monoclinic NiO4V in P2/c, #13, -2.25% [010] uniaxial strain | DFT (r2SCAN) | computed VBM–CBM gap: 0.00 eV
Pb4H6Cl10Si4 in P-1, -1.2% uniaxial strain along [100] | HSE06+D3(BJ) | V/N: 24.6 Å^3/atom
orthorhombic CdGaMgTi in Pmmm, #47, biaxially strained by -1% in the (010) plane | MACE-MPA-0 (machine-learned potential) | strain energy Es: 1.559 meV/atom | mean biaxial stress (tension positive): -1.430 GPa
cubic strontium stannate in Pm-3m, #221 | r2SCAN-L | computed VBM–CBM gap: 1.67 eV [experiment: SrSnO3 (Pnma): optical gap 3.88 eV (298 K, direct allowed, undoped sample, UV-visible absorption)]
hexagonal AsC2SeZr4 in P-6m2, #187 | DFT (r2SCAN) | density of states within about 0.2 eV of the Fermi energy: 0.367 states/eV per atom
tetragonal GeNiRu2Si2 in P4/mmm, #123 | optB86b-vdW | density of states within about 0.2 eV of the Fermi energy: 0.371 states/eV per atom | arithmetic mean of the Voigt and Reuss shear moduli: 73.90 GPa | modulus of elasticity (Hill average): 199.0 GPa | elastic stiffness constant C11: 342.1 GPa | elastic stiffness constant C12: 139.1 GPa | elastic stiffness constant C13: 152.6 GPa
Cs2CuTlF6 in Fm-3m, on the lattice of Rb2CuTlF6 | DFT-PBEsol | density of states within about 0.2 eV of the Fermi energy: 0.268 states/eV per atom | spin polarisation near the Fermi level: -70.02 % | highest spin moment of any atom: 0.266 Bohr magnetons
hexagonal Hf2S (dihafnium sulfide) in P6_3/mmc, #194 | WC (remark: doubtful) | density of states within about 0.2 eV of the Fermi energy: 0.509 states/eV per atom
cubic AlNb6Sb in Pm-3, #200 | DFT-PBEsol | density of states within about 0.2 eV of the Fermi energy: 1.370 states/eV per atom
rhombohedral NiS6Ti3 in R-3, #148, (0001) biaxial strain, ε∥ = +1.6%, ε⊥ = 0 | GFN1-xTB (tight binding) (remark: doubtful: it relaxed to a cell whose proportions differ from the given one's by over 8%) | strain energy Es: 5.132 meV/atom | mean biaxial stress (tension positive): 2.177 GPa
tetragonal GaMnV in I4mm, #107 | DFT-PBEsol | lowest zone-center optical phonon frequency (negative if imaginary): 186.4 cm^-1
rhombohedral Ni2Sn4Zn in R-3m, #166 | PET-OMat-S (machine-learned potential) | arithmetic mean of the Voigt and Reuss shear moduli: 33.50 GPa | modulus of elasticity (Hill average): 87.50 GPa | elastic stiffness constant C11: 116.7 GPa | elastic stiffness constant C12: 57.72 GPa | elastic stiffness constant C13: 48.99 GPa | elastic stiffness constant C33: 132.2 GPa